Crystal, Symmetry, System, Theory, Result
W2Mo2S7Se, "Pm, No. 6", -2% uniaxial strain parallel to [010], PBE+D3(BJ), average volume per atom 17.4 A^3/atom
ordered Al0.5Ga0.5N, "R-3m, No. 166", -, DFT-r2SCAN, ΔEf -0.80 eV atom⁻¹
NiCo3Si8, "Cmmm, No. 65", (010) in-plane biaxial strain of -1.6%, DFT-PBE, density of states within about 0.4 eV of the Fermi energy 0.265 states/eV per atom; E_strained − E_unstrained 4.150 meV per atom; mean in-plane stress σ∥ (positive = tensile) -3.332 GPa
W3MoO12, P4, "-1.5% biaxial strain in the (001) plane, other dimensions held", DFT-PBEsol, mean NN distance 1.823 Å; distance from tungsten to the closest atom in its first coordination shell 1.752 Å; distance from W to its farthest first-shell neighbor 1.899 Å